Simulation summary

Within scalar-relativistic PBE0, a neutral Zr atom interacting with a neutral Ru atom in vacuum (lowest electronic state found, classical scattering by the repulsive part of the potential, by centre-of-mass energy) (remark: not checked against measurements) is found to have an elastic momentum-transfer cross section Qm at 100 eV of 4.35 Å², an elastic momentum-transfer cross section Qm at 300 eV of 2.96 Å², an elastic momentum-transfer cross section Qm at 1000 eV of 1.74 Å² and an elastic momentum-transfer cross section Qm at 3000 eV of 0.915 Å².